formula & system & functional & remark & average initial-state O 1s core-level binding energy shift relative to the same atoms in the defect-free structure [eV] \\
\hline
amorphous InGaZnO₄ with a low mass density of 5.53 g cm⁻³ & 13 non-hydroxyl O atoms (those within 4 Å of the defect) at interstitial H (charge +1; as a hydroxyl; nearest metals Zn at 2.5 Å, Ga at 2.5 Å, Zn at 2.5 Å, Ga at 2.7 Å and Zn at 3.0 Å) & DFT-r2SCAN & not checked against measurements; a learned potential made the glass; without the cell's charged background, about 0.2 eV higher per unit of positive charge & 0.20 \\